Crystal  Theory  Remark  ΔEr (each adsorbed species calculated separately) [eV]
SiH2N(CH3)2(ads) → SiHN(CH3)2(ads) + H(ads) on Si-terminated PtSi(011) (axes b < a < c)  rev-vdW-DF2  not checked against measurements  -0.33